First-principles data

When the reaction O-H* + Hf(MeCp)2Me(OMe) → O-Hf(MeCp)2Me* + MeOH (Hf(MeCp)2Me(OMe) = methoxo(methyl)bis(methylcyclopentadienyl)hafnium) at a full inhibitor layer of ethanol (bound by EtOH + OH* → C2H5O* + H2O; 5.9 per nm²), less one molecule per cell, on amorphous HfO2 with 6.7 OH per 100 Å² of surface (lateral cell area: 1.19 nm²) is calculated with r2SCAN+rVV10 (remark: a spectator ligand has slipped on or left its metal; one patch of a glass that a learned potential made), the shorter forming-or-breaking H-O distance at the TS is 1.14 Å, the TS H···O distance, longer reacting contact is 1.25 Å, the shorter forming-or-breaking Hf-O distance at the TS is 2.17 Å and the TS Hf···O distance, longer reacting contact is 2.29 Å.